| Formula | Space group | Case | Theory | Remark | Result |
|---|---|---|---|---|---|
| Li2TaNbO6 | R-3, no. 148 | - | r²SCAN | doubtful | hole effective mass m_h* harmonically averaged over directions 1.832 m0 |
| CdN2 | I4/mmm | - | LDA | - | hole effective mass m_h* harmonically averaged over directions 3.797 m0 |
| Ga6AlP2As5 | R3m, no. 160 | under uniaxial strain of +1% in the [0001] direction | LDA | - | hole effective mass m_h* harmonically averaged over directions 0.122 m0 |
| Cu3VSe2S2 | Cmm2 | +1.2% biaxial strain in the (010) plane | r²SCAN | - | hole effective mass m_h* harmonically averaged over directions 0.655 m0; strain-induced change in total energy 1.343 meV/atom; average in-plane stress (tensile positive) 0.998 GPa |
| LuAl3O6 | R3 | - | optB88-vdW | doubtful | hole effective mass m_h* harmonically averaged over directions 2.342 m0 |
| YGaAl2N4 | C2/m, no. 12 | under uniaxial strain of -1% in the [100] direction | PBEsol | - | hole effective mass m_h* harmonically averaged over directions 0.436 m0; strain-induced change in total energy 1.336 meV/atom; uniaxial normal stress (compression negative) -4.087 GPa |
| Sn2SrCaHf4O12 | I4/mmm, no. 139 | - | LDA | - | hole effective mass m_h* harmonically averaged over directions 1.109 m0 |
| erniggliite (Tl2As2SnS6) | - | (0001) in-plane biaxial strain of -2.4% | LDA | - | hole effective mass m_h* harmonically averaged over directions 0.757 m0 |